Formula & Symmetry & Theory & Exciton binding-energy-to-gap ratio (lowest singlet, smallest direct QP gap from G0W0) [%] \\
\hline
orthorhombic GaOF & #62 & derived from G0W0 with the Bethe-Salpeter equation (from r²SCAN) and from G₀W₀@r²SCAN & 8.7 \\